Simulation summary

Compound & Space group & System & Method & Remark & Result \\
\hline
Rh$_{6}$BaSi$_{4}$ & P-6m2 & Ge at the Si position (Ge$_\text{Si}$) (9-fold site), 1 in 12 & r2SCAN meta-GGA & - & density of states within about 0.4 eV of the Fermi energy 0.344 states/eV per atom \\
Sn$_{3}$Si$_{3}$CGe$_{5}$ & Cm & Bi at the Ge position (Bi$_\text{Ge}$) (site 1 of 5), 1 in 15 & HSE06 hybrid DFT & - & density of states within about 0.4 eV of the Fermi energy 0.112 states/eV per atom \\
Ru$_{4}$ScZr$_{5}$Mg$_{2}$ & I4/mmm & - & rMS-RPBEl & doubtful: it includes the strain energy of another functional's geometry & E$_{mix}$ (ref. MgSc$_{3}$Ru$_{2}$ and MgZr$_{3}$Ru$_{2}$, both P4/mmm) 0.620 meV per atom \\
Ni$_{4}$Co$_{5}$ & I4/mmm & neutral missing Co atom (v$_\text{Co}$) (next to 8 Co and 4 Ni), 27-atom cell & PBEsol+DMFT & - & largest persistent d-electron local moment in the paramagnet 1.025 μB; max. d-shell μ$_{inst}$ 1.682 μB \\
ZrHfS$_{2}$Te$_{2}$ & C2/m & 2D slab, 1 layer & r2SCAN+SOC & - & density of states within about 0.2 eV of the Fermi energy 0.110 states/eV per atom \\
Ni$_{2}$YSiP & I4mm & - & HSEsol & - & calculated VBM–CBM gap 0.00 eV \\
InCuHfSe3 & Cmcm & Pb substituting for In, 1 in 6 & DFT (PBEsol) & doubtful: the moment doesn't fit the electron count, so bands are partly filled on this k-mesh & net spin magnetic moment per cell 0.636 μB; maximum site-projected spin moment 0.053 μB \\
PdTe & R-3m & neutral H interstitial, 28-atom cell & r2SCAN+rVV10 & - & displacement d$_{max}$ of the most displaced host atom 0.822 Å \\